Simulation summary

| compound | symmetry | case | theory | remark | result |
|---|---|---|---|---|---|
| substitutional lithium on an tungsten site in a-WN | - | mean of the per-site values | r²SCAN | a learned potential made the glass | q$_{Bader}$(Li) 0.88 e; QTAIM atomic volume of Li 3.0 Å^3; atomic magnetic moment of Li 0.0 μ_B; d$_{min}$(Li–X), X = any neighbouring atom 2.02 angstrom |
| thermal (plasma-free) ALD of Mo on Mo(110), MoOCl$_4$ + CH$_3$OH chemistry | - | doses: 10 Pa for 2 s then 100 Pa for 10 s, with 5 s purges | a mean-field microkinetic model on r2SCAN+rVV10//rev-vdW-DF2 (worse than guessing on published processes) | this model missed its lab check; saturation is unsure, as dense layers rebuild the surface; no growth of Mo, with solid MoO2 favoured; that may be false, as this functional puts deposition too far uphill | net growth per cycle (GPC) of Mo at 100 °C 0.00 atoms/nm²; net growth per cycle (GPC) of Mo at 200 °C 0.00 atoms/nm²; net growth per cycle (GPC) of Mo at 300 °C 0.00 atoms/nm²; net growth per cycle (GPC) of Mo at 400 °C 0.00 atoms/nm² |
| gas-phase dissociative ionization e⁻ + InCl(NEtMe) → InCl + NEtMe⁺ (rearranged) + 2 e⁻ | - | - | r2SCAN-D4//ωB97X-D3(BJ) | not checked against measurements | thermochemical onset at 0 K 5.92 eV |
| hafnon (HfSiO$_4$) | - | H$_{i}$ defect, charge 0, spin 1/2, about C2 symmetry, nucleus: Hf with 8 O at 2.11 to 2.29 Å, 2.87 Å from the atom with the most spin, mean of 2 alike | r2SCAN on HSE06 geometries | this charge is never the stable one; the isotropic part lacks core polarization | A$_{iso}$(¹⁷⁷Hf) -3.49 MHz; ¹⁷⁷Hf anisotropic hyperfine parameter b (A∥ = a + 2b) -0.10 MHz |
| unsupported (011) nanosheet comprising 8 cationic layers of orthorhombic Pca21-ZrO$_2$ | - | polar axis along c, under +1.5% biaxial strain, 1 OH⁻ adsorbed on the positive surface and 1 H⁺ on the negative surface per 39 Å² cell | one-shot HSE06 on r2SCAN+rVV10 orbitals and geometries | not checked against measurements; sensitive to the arrangement of H; the k-mesh can miss a band edge | electron affinity from the bulk CBM at the positive polar surface 2.50 eV; E$_{ea}$ relative to the bulk conduction-band edge (negatively polarised face) 1.11 eV |
| gaseous CMe4 | - | name: neopentane | binary-encounter-Bethe (BEB) theory on Hartree-Fock orbitals with an ωB97M-V threshold | - | σ$_{max}$ (total electron-impact ionization) 14.1 Å² |
| CH$_3$CH$_2$O* on Ir(111) | - | - | rev-vdW-DF2 | - | net atoms-in-molecules (AIM) charge of the adsorbate -0.38 e; work function change upon adsorption at one adsorbate per 1.03 nm² -0.85 eV; upper end of the adsorbate's harmonic vibrational spectrum 3016 cm^-1 |
| an isolated pair of neutral Cr and Mo atoms | - | lowest electronic state found, head-on collision, by centre-of-mass energy | scalar-relativistic CCSD(T) | not checked against measurements; less sure, as one determinant describes the pair poorly | distance of closest approach at 1 eV 1.529 angstrom; distance of closest approach at 3 eV 1.461 angstrom; distance of closest approach at 10 eV 1.348 angstrom; distance of closest approach at 30 eV 1.195 angstrom; distance of closest approach at 1000 eV 0.589 angstrom |
| net ALD cycle RhCl(CO)2 (g) + 1/6 Al(CH3)3 (g) → Rh (s) + 1/6 AlCl3 (g) + 1/2 CH3Cl (g) + 2 CO (g) | - | - | optB88-vdW//rev-vdW-DF2 | this method missed its lab check, putting depositions too far uphill | electronic energy of reaction 0.04 eV; reaction Gibbs energy at 200 °C with all gaseous species at partial pressures of 1 bar -0.85 eV; reaction Gibbs energy at 300 °C with all gaseous species at partial pressures of 1 bar -1.02 eV; reaction Gibbs energy at 400 °C with all gaseous species at partial pressures of 1 bar -1.19 eV |
| pristine C54-TiSi$_2$(001) | - | reaction Ru(tmm)(CO)3 → Ru(tmm)(CO)2* + CO* (Ru(tmm)(CO)3 = tricarbonyl(trimethylenemethane)ruthenium) at a full inhibitor layer of acetic acid (bound by AcOH → C2H3O2* + H*; 3.2 per nm²), less one molecule per cell,, A = 1.57 nm² per cell | r2SCAN+rVV10 | not checked against measurements; a spectator ligand has slipped on or left its metal; the slab has a lower form | reaction energy before product desorption, relative to the separated reactants -0.39 eV |
| bixbyite In$_2$O$_3$ | Ia$\bar{3}$ | V$_{O}$ defect, charge +1, spin 1/2, about C1 symmetry, nucleus: In with 5 O at 2.07 to 2.20 Å, 3.56 Å from the atom with the most spin | r2SCAN on HSE06 geometries | probably depends on the cell's size | indium-115 quadrupole coupling constant eQV_zz/h -101 MHz; Voronoi spin population of the atom 0.050 electrons |
| β-phase Si$_3$N$_4$ (0001) surface with areal densities of 6.0 NH$_2$/nm² and 6.0 NH/nm² | - | band of the antisymmetric N-H stretch of weakly hydrogen-bonded NH2 bonded to Si (3 modes per cell) at the reacting site before the step N-H* + Hf(OMe)4 → N-Hf(OMe)3* + MeOH, in-plane cell area of 1.5 nm² | r2SCAN+rVV10 | such values missed their lab check in r2SCAN+rVV10 | intensity-weighted mean harmonic frequency 3600 cm^-1; vibrational wavenumber in the harmonic approximation with hydrogen exchanged for deuterium 2654 cm^-1 |
| the gas-phase reaction CoCp(vtms)(CO) → CoCp(CO) + SiMe3(vinyl) | - | vtms: vinyltrimethylsilane | a collision-limit estimate on ωB97M-V//PBE0-D3(BJ) | not checked against measurements; unsure, as CCSD(T) disagrees | log10(k∞,max/s⁻¹) at 200 °C 11.2; log10(k∞,max/s⁻¹) at 300 °C 12.9 |
| antipolar orthorhombic ZrO$_2$ (Pbca) with 6.25 cat.% Y, 3.12 cat.% Ge and charge-compensating oxygen vacancies (1.56% of O sites) | - | unstressed, disorder represented by a single Zr$_{29}$Y$_2$GeO$_{63}$ quasirandom cell | HSE06 on r2SCAN+rVV10 geometries | not checked against measurements | highest occupied state relative to that of the ferroelectric Pca2_1 phase (anion alignment) -0.16 eV; ΔE$_{CBM}$ vs polar Pca21 phase (anion alignment) -0.11 eV |
| self-trapped holes (a peroxide at charge +2) in amorphous In-Ga oxide (In:Ga = 1:2) | - | on atoms within a few Å of an O site at the top of the valence band, originally bonded to Ga at 1.84 Å, Ga at 1.88 Å, Ga at 1.96 Å, Fermi level at the conduction band minimum, against the perfect film | r²SCAN | a learned potential made the glass; not checked against measurements, and a related check on crystals missed; a single hole may be bound too weakly; one site in one model | formation energy at charge +1 1.91 eV |
| hydroxylated rutile SnO2(110), with 4.7 terminal OH and 4.7 bridging OH per nm² | - | reaction O-H* + O-Sn(NMe2)3* → (O)2Sn(NMe2)2* + HNMe2 (later ligand exchange; following O-H* + Sn(NMe2)4 → O-Sn(NMe2)3* + HNMe2; the grafted Sn is bonded to one O and one OH of the surface), 1.29 nm² cell | rev-vdW-DF2//r2SCAN+rVV10 | not checked against measurements; other bonds change too; sensitive to the slab's thickness | reaction energy with products at infinite separation 0.67 eV; ΔE$_{rxn}$ (adsorbed products, before desorption) -0.14 eV; energy needed to release the adsorbed product into the gas phase 0.80 eV |